Crystal, Symmetry, Case, Method, Remark, Result
BiPdBaSb, P2_1/m, -, HSE, -, density of states within about 0.4 eV of the Fermi level 0.331 states/eV per atom
NiGa3, P42/mnm, -, r²SCAN, -, density of states within about 0.4 eV of the Fermi level 0.402 states/eV per atom
InAgIrMg, F-43m, "Cu dopant on an Ag site, substituted fraction x = 1/8", r2SCAN+SOC, -, density of states within about 0.4 eV of the Fermi level 0.392 states/eV per atom
Co3Ni4, I4/mmm, "Zn substituting for Co (next to 4 Co and 8 Ni), 16.7% Zn", vdW-DF, -, density of states within about 0.4 eV of the Fermi level 1.267 states/eV per atom; spin polarisation near the Fermi level -61.56 %; net spin moment of the cell 12.24 μB; largest spin moment on one atom 1.646 μB
Al8NbHf3, R3m, "neutral Al vacancy (site 2 of 4), 48-site supercell", HSE, -, density of states within about 0.4 eV of the Fermi level 0.260 states/eV per atom
Hf3ZrW2Si6C12, P31m, -, GGA-PBEsol, -, density of states within about 0.4 eV of the Fermi level 0.261 states/eV per atom; energy of mixing from HfZrSi2C4 and HfWSi2C4 in the P3m1 structure -10.93 meV/atom
low-temperature orthorhombic NiLa2O4, -, "Eu dopant on a La site, 25% Eu substitution", r²SCAN, doubtful: the cell isn't fully relaxed, density of states within about 0.4 eV of the Fermi level 0.228 states/eV per atom; spin polarisation near the Fermi level 99.81 %; net spin moment of the cell 10 μB; largest spin moment on one atom 6.437 μB
Co5Fe, P-62m, -, GGA-PBEsol, -, density of states within about 0.4 eV of the Fermi level 1.290 states/eV per atom; spin polarisation near the Fermi level -28.10 %; largest spin moment on one atom 2.393 μB
SnCu2SrSb2, P-3m1, "Ge dopant on a Sb site, substituted fraction x = 1/8", r2SCAN+SOC, -, density of states within about 0.4 eV of the Fermi level 0.226 states/eV per atom
C15 Co2Ti, -, "Ga dopant on a Co site, 25% Ga substitution", LDA, "doubtful: the average over energy may be far from the value at the Fermi level itself, and can even change the other way", density of states within about 0.4 eV of the Fermi level 1.303 states/eV per atom
Ta3WRu2, P4/mmm, "neutral Ru-on-Ta antisite (14-fold site), 24-atom cell", r²SCAN, -, density of states within about 0.4 eV of the Fermi level 0.702 states/eV per atom
WMo5Al2, P-4m2, -, r2SCAN+rVV10, -, density of states within about 0.4 eV of the Fermi level 0.414 states/eV per atom
VSnS4, Imma, "neutral Sn-on-V antisite, 36-atom cell", r²SCAN, -, density of states within about 0.4 eV of the Fermi level 0.301 states/eV per atom; spin polarisation near the Fermi level 76.74 %; net spin moment of the cell 5.001 μB; largest spin moment on one atom 1.338 μB
AuBaP, P6_3/mmc, "Sn dopant on a P site, 5.56% Sn substitution", r²SCAN, -, density of states within about 0.4 eV of the Fermi level 0.140 states/eV per atom
Al2Pd9Ti, P4/mmm, "Pt dopant on a Pd site (site 3 of 4), substituted fraction x = 1/36", r²SCAN, -, density of states within about 0.4 eV of the Fermi level 0.590 states/eV per atom
NbNiTe5, P21/m, "Zn substituting for Ni, 1 in 4", r2SCAN+rVV10, -, density of states within about 0.4 eV of the Fermi level 0.330 states/eV per atom
Ta3Mg5N8, R-3m, "neutral O interstitial, 32-site supercell", BEEF-vdW, -, density of states within about 0.4 eV of the Fermi level 0.156 states/eV per atom
ordered Sr0.25Ca0.75Pd, P4/mmm, -, r²SCAN, -, density of states within about 0.4 eV of the Fermi level 0.343 states/eV per atom
Cu5Pd2Rh, I4/mmm, -, rev-vdW-DF2, -, density of states within about 0.4 eV of the Fermi level 0.923 states/eV per atom
HfZrCu6, Pmm2, -, r2SCAN+rVV10, -, density of states within about 0.4 eV of the Fermi level 0.462 states/eV per atom
V2Ti2Si2C, Cm, -, GGA-PBEsol, -, density of states within about 0.4 eV of the Fermi level 0.668 states/eV per atom
Ni8BC3, P422, -, r²SCAN, -, density of states within about 0.4 eV of the Fermi level 0.505 states/eV per atom
A15 AuTa3, -, "vanadium dopant on a Ta site, substituted fraction x = 1/24", HSE, -, density of states within about 0.4 eV of the Fermi level 0.799 states/eV per atom; spin polarisation near the Fermi level 5.61 %; net spin moment of the cell 6.186 μB; largest spin moment on one atom 1.898 μB
L10 IrNb, -, "Ag dopant on a Nb site, substituted fraction x = 1/16", HSE, -, density of states within about 0.4 eV of the Fermi level 0.623 states/eV per atom
Mo3TiSTe7, Pm, -, HSE, -, density of states within about 0.4 eV of the Fermi level 0.338 states/eV per atom
Bi3Y4, I-43d, "neutral native Y interstitial, 28-site supercell", HSE, -, density of states within about 0.4 eV of the Fermi level 0.780 states/eV per atom
CaGe2P2, R-3m, "Sb substituting for Ge, 1 in 14", r²SCAN, -, density of states within about 0.4 eV of the Fermi level 0.184 states/eV per atom
AgBa5, P4/mmm, "Mg dopant on an Ag site, substituted fraction x = 1/4", HSE, -, density of states within about 0.4 eV of the Fermi level 1.234 states/eV per atom
Cu5Au3, Cmmm, -, PBEsol+D3(BJ), -, density of states within about 0.4 eV of the Fermi level 0.247 states/eV per atom
TaNi3, P63/mmc, "neutral Ni vacancy, 24-atom cell", r²SCAN, -, density of states within about 0.4 eV of the Fermi level 0.537 states/eV per atom
Cu2ScSi2, I4/mmm, "neutral Si vacancy, 25-site supercell", GGA-PBEsol, -, density of states within about 0.4 eV of the Fermi level 0.343 states/eV per atom
YSc2Pd4In, R-3m, -, HISS, -, density of states within about 0.4 eV of the Fermi level 0.438 states/eV per atom